First-principles data

[PET-OMat-S (machine-learned potential)] RbZr2PCl6 (space group P4/mmm): lowest zone-center optical phonon frequency (negative if imaginary) = -57.55 1/cm
[GGA-PBEsol] TiAg (space group P4/nmm), in the TiCu lattice: lowest zone-center optical phonon frequency (negative if imaginary) = 192.5 1/cm